First-principles data

## ZnInSbSe [R3m]
HSE06+D3 results
remark: without spin-orbit coupling
calculated band gap Eg: 0.22 eV

## KTiTaO5 [Pnma, no. 62]
r²SCANh results
formation energy per atom: -3.08 eV atom⁻¹

## BaSc2F8 [C2/m]
DFT-r2SCAN results
lattice thermal conductivity κa at room temperature from r2SCAN BTE calculations: 3.27 W/(m·K)
b-axis lattice thermal conductivity at room temperature from the Boltzmann transport equation with r2SCAN: 2.68 W/(m·K)
κph ∥ c (300 K, BTE, r2SCAN): 3.62 W/(m·K)
phonon mean free path at 50% cumulative lattice thermal conductivity at room temperature (BTE, r2SCAN): 8.3 nm
mean κ_lat at room temperature with no phonon–isotope scattering (r2SCAN phonon BTE): 3.16 W/(m·K)
r2SCAN BTE 4ph share of heat-carrying phonon scattering at room temperature: 6.0 %

## TbCrTeO6 [P-31c], (0001) surface
r²SCAN+U results
surface formation energy: 1.52 J m⁻²

## CdSnGeSbP [P1], carriers: holes, per-atom: 0.05
DFT-r2SCAN results
r2SCAN Tc for p-type doping of 0.05 holes per atom: 0.0 K
superconducting Tc from an anisotropic r2SCAN calculation at a hole concentration of 0.05 per atom: 0.0 K
electron-phonon coupling strength calculated with r2SCAN at a hole concentration of 0.05 per atom: 0.31
ω_log (r2SCAN, 0.05 holes/atom): 9.8 meV

## Ca2AuN [Cmcm, no. 63]
DFT-r2SCAN results
shear modulus: 34 GPa
elastic modulus (E): 86 GPa

## PrAuSb2 [P4/nmm]
optB86b-vdW results
cell volume per atom: 25.4 Å^3/atom

## ordered AgIn0.5Ga0.5O2 [P-3m1, no. 164]
HSE06, with r²SCAN's spin-orbit correction results
calculated photodiode Eg: 1.74 eV

## ScTiO3 [R-3, no. 148]
r²SCAN+U results
bulk modulus B: 195 GPa

## Y3Mg2Os [Cmmm, no. 65]
the bands' velocities (r²SCAN, with PBEsol's spin-orbit correction) results
Drude plasma frequency from r2SCAN, SOC-corrected where applicable: 2.32 eV

## Al2(CN2)3 [R-3c]
DFT-HSE06 results
calculated band gap Eg: 4.18 eV

## KTlPb [Imma]
DFT-r2SCAN results
formation energy per atom: -0.18 eV atom⁻¹

## TlTaCl6 [C2/c]
DFT-HSE06 results
calculated smallest direct band-gap energy Eg,dir: 3.81 eV
calculated band gap with SOC: 3.73 eV

## Zr4In5 [I4/mmm, no. 139], (411) slab
DFT-r2SCAN results
surface formation energy: 1.30 J m⁻²

## LaCdGa [P63/mmc, no. 194]
DFT-r2SCAN results
crystal density: 6.91 g cm⁻³
energy relative to competing phases: 52 meV per atom
energy of cohesion: 3.18 eV atom⁻¹
DOS at the Fermi level: 0.36 per eV per atom

## tetragonal CsN3 [I4/mcm], (112) surface
DFT-r2SCAN results
ionization potential (IP): 4.63 eV

## calcite-type aluminum orthoborate
DFT-r2SCAN results
magnetic moment per atom: 0.00 μB per atom

## Ni2CrSe4 [C2/m, no. 12]
DFT-r2SCAN results
formation energy per atom: -0.48 eV atom⁻¹

## TiCrIr2B2 [P-62m, no. 189], gap: HSE06
r²SCAN, with independent particles results
thickness giving an optical density (OD) of 3 at a wavelength of 193 nm: 48 nm
n_film(193 nm): 1.55
extinction coefficient κ of the film at a wavelength of 193 nm: 2.25

## CaHfO3 (calcium hafnate) [Cmcm, no. 63]
DFT-HSE06 results
calculated smallest direct band-gap energy Eg,dir: 4.88 eV

## Zr3C2N [P-3m1, no. 164]
DFT-PBEsol results
ρ(300 K): 11.6 μΩ·cm

## Y4CuTe8 [Pc, no. 7], (010) slab
r²SCAN+rVV10 results
surface formation energy: 0.62 J m⁻²

## Ag2CdSiSe2S2 [C2]
DFT-r2SCAN results
bulk modulus B: 56 GPa

## Sm3TiSb5 [P63/mcm]
r²SCAN, with independent particles results
extinction coefficient κ of the film at a wavelength of 365 nm: 2.56
n_film(365 nm): 2.71